According to vdW-DF-cx, ordered Mg₀.₅Zn₀.₅S₀.₅Se₀.₅ in P2/m (at 9 gigapascals) has a density of states N(E) averaged over approximately EF ± 0.2 eV of 0.163 states/eV per atom.
According to LDA, ordered SrAgP₀.₅Sb₀.₅ in P-6m2 (at 2 gigapascals) has a density of states N(E) averaged over approximately EF ± 0.2 eV of 0.043 states/eV per atom.
According to PBEsol, AuCoMg₄Rh₂ in R-3m has a density of states N(E) averaged over approximately EF ± 0.2 eV of 0.627 states/eV per atom, a spin polarization near the Fermi level of -63.08 % and a highest spin moment of any atom of 0.742 μB.
According to LDA, Ba₂IrNiZn₆ in R-3m (+2% [1-100] uniaxial strain) has a density of states N(E) averaged over approximately EF ± 0.2 eV of 0.358 states/eV per atom.